Simulation summary

LDA gives a neutral missing In atom (VIn) (4-fold site) in trigonal In2GaS4 (space group P3m1) (28-atom cell, μ_i = μ_i(pure element)) (remark: doubtful: it includes the strain energy of another functional's geometry) a defect formation energy of -0.53 eV.